GW (G0W0 from PBE) predicts that O3Rb2Sn2 (R-3m, rhombohedral) has a theoretical E_gap of 1.67 eV.

PBE+D3 gives the (001) surface of Hg2P3Cl (C2/c) (3.7 Å film) a theoretical E_gap of 1.93 eV.

HSE06@PBE predicts that HfO2 (Pbca, orthorhombic) has a theoretical E_gap of 5.79 eV. Experimentally, HfO2 (phase not stated) has a band gap of 5.65 eV (300 K).

r²SCAN predicts that ZnCd5S2Se4 (R3) has a theoretical E_gap of 1.33 eV.

vdW-DF predicts that the (010) surface of Ta2O5 (Cmmm) (13.0 Å film) has a theoretical E_gap of 0.95 eV. When bulk Ta2O5 (phase not stated) is measured, the band gap is 3.9 eV.

PBE0@PBE gives alpha-GeTe (R3m) a theoretical E_gap of 1.14 eV. In experiments on it, the optical gap is 0.5 eV.

GGA-PBEsol predicts that a (110) slab of AlGaN2 (~10 Å thick ({100} of the parent cubic lattice), outermost Al replaced by In) has a theoretical E_gap of 0.00 eV.

GGA-PBEsol predicts that AlNbO4 (P2_1, monoclinic) has a theoretical E_gap of 2.58 eV.